Calculated properties

r2SCAN gives Ca2PdF6 [Cmce] (600 K) a lattice thermal conductivity of 2.2 W/(m K), an isotopically pure lattice thermal conductivity of 2.2 W/(m K), a lattice thermal conductivity in 100 nm grains of 1.9 W/(m K), a lattice thermal diffusivity of 0.73 mm²/s, an isochoric heat capacity of 2.96 MJ/(m³ K) and a heat capacity weighted anharmonic linewidth percent of frequency of 6.7. r2SCAN+rVV10 predicts that Ba2InGaS5 [Cmc21] (at 300 K) has a lattice thermal conductivity of 0.90 W/(m K), an isotopically pure lattice thermal conductivity of 0.90 W/(m K), a lattice thermal conductivity in 100 nm grains of 0.74 W/(m K), a lattice thermal diffusivity of 0.59 mm²/s, an isochoric heat capacity of 1.53 MJ/(m³ K) and a heat capacity weighted anharmonic linewidth percent of frequency of 6.3. r2SCAN+U predicts that MgMn(SeO4)2 [I-4m2] (300 K) has a lattice thermal conductivity of 2.0 W/(m K), an isotopically pure lattice thermal conductivity of 2.0 W/(m K), a lattice thermal conductivity in 100 nm grains of 1.8 W/(m K), a lattice thermal diffusivity of 0.77 mm²/s, an isochoric heat capacity of 2.60 MJ/(m³ K) and a heat capacity weighted anharmonic linewidth percent of frequency of 6.3. r2SCAN predicts that La3(TeO6)(BO3) [P6_3] (300 K) has a lattice thermal conductivity (a) of 2.3 W/(m K), a lattice thermal conductivity (b) of 2.3 W/(m K) and a lattice thermal conductivity (c) of 3.2 W/(m K).